DFT-PBEsol run on HfCaSiGeO7 (P1, No. 1) finished: me* = 0.50 m0
optB88-vdW run on Ca2SiS4 (P21/m), on the lattice of Sr2SiS4 finished: me* = 0.97 m0